Relaxed structures from a DFT study of the aqueous cleavage of the Si-O bond of SiH3-OH by acid hydrolysis with H3O⁺; 3 further explicit waters

They can include metastable forms and fragments. Learned potentials proposed many of the starting structures.

The reactants' complex (13 H, 5 O and 1 Si atoms, charge +1, singlet), relaxed in B3LYP-D4 in a continuum of water:
19
pbc="F F F"
Si 1.153 2.537 0.722
O 0.421 1.158 0.148
O 0.922 -1.368 0.016
O -0.787 -1.691 -1.849
O -1.513 0.99 -1.711
O 0.233 -2.614 2.169
H 0.173 3.38 1.45
H 1.737 3.322 -0.393
H 2.217 2.076 1.639
H -0.311 1.207 -0.525
H 0.814 -0.368 0.159
H -2.411 1.21 -1.412
H 0.649 -1.846 0.877
H -1.38 1.513 -2.519
H 0.234 -1.596 -0.721
H -1.53 -2.275 -1.628
H -1.164 -0.78 -1.879
H 0.978 -2.73 2.781
H -0.436 -2.126 2.678

The products' complex (13 H, 5 O and 1 Si atoms, charge +1, singlet), relaxed in B3LYP-D4 in a continuum of water:
19
pbc="F F F"
Si -1.018 0.739 2.652
O 1.675 0.058 -1.903
O -0.766 0.504 -1.315
O -2.315 -1.41 -2.086
O -0.281 0.348 1.212
O 2.324 -0.16 0.793
H -0.914 -0.387 3.611
H -2.434 1.003 2.319
H -0.394 1.946 3.249
H 2.049 -0.006 -0.992
H 2.133 0.803 -2.322
H -0.701 0.461 -0.302
H 0.201 0.34 -1.642
H -2.601 -1.303 -3.008
H -1.887 -2.281 -2.056
H 0.694 0.151 1.17
H -1.358 -0.266 -1.633
H 2.649 -1.026 1.088
H 2.946 0.485 1.168

An intermediate (13 H, 5 O and 1 Si atoms, charge +1, singlet), relaxed in B3LYP-D4 in a continuum of water:
19
pbc="F F F"
Si -1.009 0.315 -1.712
O -1.613 0.613 -3.83
O 0.709 1.64 1.488
O 0.354 -2.05 1.008
O 1.888 -0.532 2.741
O -0.678 0.068 0.035
H -1.794 -0.915 -1.891
H 0.368 0.325 -2.235
H -1.683 1.613 -1.563
H -1.308 1.44 -4.241
H -0.177 0.779 0.588
H 1.175 0.959 2.031
H 0.199 2.174 2.119
H 0.928 -1.633 1.696
H -0.267 -2.616 1.493
H 1.724 -0.64 3.692
H 2.851 -0.611 2.643
H -1.341 -0.09 -4.445
H -0.327 -0.839 0.382

The products' complex (13 H, 5 O and 1 Si atoms, charge +1, singlet), relaxed in B3LYP-D4 in a continuum of water:
19
pbc="F F F"
Si 1.431 -2.397 0.512
O -1.572 -0.025 -0.59
O -1.223 0.366 -3.117
O -1.379 2.139 0.749
O 0.508 -1.016 0.565
O 0.941 1.22 1.985
H 1.507 -3.025 1.853
H 2.803 -2.091 0.038
H 0.748 -3.299 -0.441
H -1.414 0.122 -1.59
H -1.211 2.936 0.22
H -0.768 -0.518 -0.211
H -1.421 -0.427 -3.642
H -0.536 1.956 1.228
H -1.555 0.892 -0.114
H 0.761 -0.241 1.137
H -0.302 0.587 -3.334
H 0.909 1.132 2.952
H 1.772 1.688 1.8
